Computed values

Q: What does r²SCAN give for the (10$\bar{1}$1) surface plane of ZnPdF$_6$ (R$\bar{3}$, #148) (outermost layer half a plane of Zn, subsurface F, from the bulk band edges)?
A: The ionisation energy is 9.88 eV.

Task: estimate the r2SCAN with HSE06 band edges result for an Y-on-Ga antisite defect (Y$_{Ga}$) in Y$_4$Ga$_2$O$_9$ (P2$_1$/c, #14) (site 4e at 0.09 0.67 0.39).
Answer: trap level E$_t$ − E$_v$ (0/1+) 1.22 eV, trap depth E$_c$ − E$_t$ (0/1+) 4.12 eV, trap level E$_t$ − E$_v$ (2-/0) 4.44 eV and trap depth E$_c$ − E$_t$ (2-/0) 0.90 eV

Q: What does r²SCAN give for the (011) surface plane of Ga$_3$AlN$_4$ (Pm, #6) (outermost layer Ga$_2$N$_2$, subsurface GaAlN$_2$, from the bulk band edges)?
A: The EA is 3.14 eV.

Q: What does r2SCAN+rVV10 with HSE06 band edges give for Sc vacancy in Sr3ScP3 (P21/c) (in the growth that favours it most) (remark: further charges may be stable)?
A: The defect formation energy of the +3 charge state for E$_F$ at the valence band edge is -0.01 eV, the defect formation energy of the +2 charge state for E$_F$ at the valence band edge is 1.02 eV, the defect formation energy of the +1 charge state for E$_F$ at the valence band edge is 1.84 eV, the defect formation energy of the 0 charge state for E$_F$ at the valence band edge is 3.33 eV, the defect formation energy of the -1 charge state for E$_F$ at the valence band edge is 4.58 eV and the defect formation energy of the -2 charge state for E$_F$ at the valence band edge is 5.78 eV.